DFT results

- free-standing Hf0.5Zr0.5O2 slab (parent phase: monoclinic P21/c, orientation: (011), cation layers: 8), interleaved Hf and Zr planes, both faces modified with 3 NH-for-O replacement(s) each per 38 Å² cell: r2SCAN+rVV10 (remark: not checked against measurements; sensitive to the arrangement of H) expansion (+) or contraction (−) of the 7–8 cation layer spacing relative to bulk (numbering starts at the face with the higher vacuum level) -11.0 %